Ra2AcBiO6 (space group P21); r²SCAN; density 8.79 g/cm³; energy above competing phases 85 meV/atom; cohesive energy 5.00 eV/atom
U4BC3 (space group #12); r²SCAN; density 14.55 g/cm³; cohesive energy 6.71 eV/atom; states at Fermi level 0.984 per eV per atom
CaAl2Se4 (space group #166); r2SCAN+rVV10; density 3.79 g/cm³; energy above competing phases 98 meV/atom; cohesive energy 4.23 eV/atom
SBr2 (sulfur dibromide) (space group #4); rev-vdW-DF2; density 3.62 g/cm³; energy above competing phases 117 meV/atom
SbCNCl6 (space group #79); optB86b-vdW; density 1.95 g/cm³; energy above competing phases 189 meV/atom
KRuP (space group #129); r²SCAN; density 3.37 g/cm³; energy above competing phases -58 meV/atom; cohesive energy 4.18 eV/atom; states at Fermi level 0.35 per eV per atom
RbBi2F7 (space group #5); r²SCAN; density 6.07 g/cm³; energy above competing phases 36 meV/atom; cohesive energy 3.83 eV/atom
Ni2In-type MnCoSi; r²SCAN; density 6.77 g/cm³; energy above competing phases 90 meV/atom; cohesive energy 4.58 eV/atom; states at Fermi level 0.41 per eV per atom
Ti3Ru2RhAs3 (space group #38); r²SCAN; density 8.31 g/cm³; energy above competing phases 47 meV/atom; cohesive energy 5.34 eV/atom; states at Fermi level 0.45 per eV per atom
Nb4Co17Be8Si11 (space group #160); r²SCAN; density 6.64 g/cm³; energy above competing phases 71 meV/atom; cohesive energy 5.17 eV/atom; states at Fermi level 0.16 per eV per atom
RbMnCrF6 (space group #216); PBE; density 3.73 g/cm³; energy above competing phases 9 meV/atom; cohesive energy 4.36 eV/atom; vs experiment: RbMnCrF6 (cubic, Fd-3m): density = 3.768 g/cm³ (X-ray density)
BaAgGe (space group #155); r²SCAN; density 6.37 g/cm³; energy above competing phases 58 meV/atom; cohesive energy 3.38 eV/atom; states at Fermi level 0.49 per eV per atom
UNiSn (space group F-43m); r²SCAN; density 10.50 g/cm³; energy above competing phases -29 meV/atom; cohesive energy 4.83 eV/atom; states at Fermi level 0.17 per eV per atom
U2O3 (space group P-3m1); r²SCAN; density 11.50 g/cm³; cohesive energy 7.05 eV/atom; states at Fermi level 0.04 per eV per atom
PON (space group R32); PBE; density 2.27 g/cm³; cohesive energy 5.03 eV/atom
K2FeO(PO4) (space group #4); r2SCAN+U; density 2.76 g/cm³
Mn4F11 (space group #1); r2SCAN+U; density 3.74 g/cm³; energy above competing phases 38 meV/atom
CsInCl3 (space group R-3); r2SCAN+rVV10; density 3.64 g/cm³; energy above competing phases 29 meV/atom; cohesive energy 3.26 eV/atom
KNi(SeH)Se (space group #11); r²SCAN; density 3.67 g/cm³; energy above competing phases 82 meV/atom; cohesive energy 3.14 eV/atom
SrCeGa4 (space group #191); r²SCAN; density 5.78 g/cm³; energy above competing phases -14 meV/atom; cohesive energy 3.54 eV/atom; states at Fermi level 0.40 per eV per atom
Mn4CuAu (space group #123); r²SCAN; density 9.16 g/cm³; cohesive energy 3.59 eV/atom; states at Fermi level 0.25 per eV per atom
CsLuI2Cl2 (space group #13); r2SCAN+rVV10; density 4.24 g/cm³; energy above competing phases 37 meV/atom; cohesive energy 3.91 eV/atom
YCr4Ti3O12 (space group #148); r2SCAN+U; density 5.06 g/cm³; energy above competing phases 47 meV/atom
Tl2PdBr5Cl (space group #8); r2SCAN+rVV10; density 6.15 g/cm³; energy above competing phases 1 meV/atom; cohesive energy 2.67 eV/atom
Ti5Nb4P (space group #63); r²SCAN; density 6.31 g/cm³; energy above competing phases 50 meV/atom; cohesive energy 5.57 eV/atom; states at Fermi level 1.16 per eV per atom
TaVW (space group #107); r²SCAN; density 14.67 g/cm³; cohesive energy 6.91 eV/atom; states at Fermi level 1.02 per eV per atom
LaRh2Be2 (space group #139), no spin; r²SCAN; density 7.38 g/cm³; cohesive energy 5.12 eV/atom; states at Fermi level 0.44 per eV per atom
DySI (space group #59); rev-vdW-DF2; density 5.28 g/cm³; energy above competing phases 8 meV/atom; vs experiment: DySI (hexagonal): density = 5.23 g/cm³ (X-ray density)
Sr2CeIrO6 (space group #14); PBE; density 6.96 g/cm³; energy above competing phases -2 meV/atom; cohesive energy 5.78 eV/atom; states at Fermi level 0.48 per eV per atom
KCuMn2S3 (space group #69); PBE; density 3.32 g/cm³; energy above competing phases -10 meV/atom; cohesive energy 3.81 eV/atom
Cu3Zn(OH)6Cl2 (space group P-3m1); r2SCAN+rVV10; density 3.72 g/cm³; energy above competing phases 6 meV/atom; cohesive energy 3.71 eV/atom
Zr2In (space group #194); r²SCAN; density 7.35 g/cm³; energy above competing phases 9 meV/atom; cohesive energy 4.93 eV/atom; states at Fermi level 1.06 per eV per atom